DFT results

* HoTaO4 (P2/c): DFT-r2SCAN C$_{11}$ 336 GPa, C$_{12}$ 97.1 GPa, C$_{13}$ 131 GPa, C$_{22}$ 205 GPa, C$_{23}$ 99.7 GPa, C$_{33}$ 340 GPa
* CaMgSr (Pnma, No. 62): DFT-r2SCAN partial DOS of Sr 4d states at E$_F$ per eV and Sr atom 1.42, partial DOS of Ca 3d states at E$_F$ per eV and Ca atom 0.88